Simulation summary

[PET-OMat-S (machine-learned potential)] Ga2BP3(11-20) surface in No. 156, film thickness 3.6 Å: surface energy = 0.4 J/m²
[r²SCAN] BaPdIn(010) surface in No. 12, film thickness 7.1 Å: surface energy = 0.8 J/m²
[PET-OMat-S (machine-learned potential)] InGa2N2As in Imm2, (100) surface, 6.9 Å film: surface energy = 0.6 J/m²
[r²SCAN+D4] HgBi2(10-11) surface in No. 164, film thickness 9.4 Å: surface energy = 0.4 J/m²
[HISS] Nb4V2Mo3(10-10) surface in No. 164, film thickness 15.5 Å (remark: doubtful: it includes the strain energy of another functional's geometry): surface energy = 3.0 J/m²
[PET-OMAD-S (machine-learned potential)] BaMgGaSn2 in I-4m2, (100) surface, 4.7 Å film: surface energy = 0.5 J/m²
[GGA-PBEsol] ordered Mg0.6Hg0.4Se(100) surface in No. 119, film thickness 4.3 Å: surface energy = 0.3 J/m²
[AM05] MgAuZn2(100) surface in No. 119, film thickness 6.1 Å: surface energy = 1.3 J/m²
[GGA-PBEsol] Pb3SnS4 in R-3m, (10-10) surface, 4.8 Å film: surface energy = 0.3 J/m²
[r²SCAN] Heusler ScPt2In(110) surface, film thickness 6.9 Å: surface energy = 1.2 J/m²
[Stillinger-Weber (force field)] Cd4S3Te in Cm, (010) surface, 10.6 Å film: surface energy = 0.8 J/m²
[HSEsol] Rb2ZrCl4Br2(010) surface in No. 12, film thickness 14.5 Å (remark: doubtful: it includes the strain energy of another functional's geometry): surface energy = 0.1 J/m²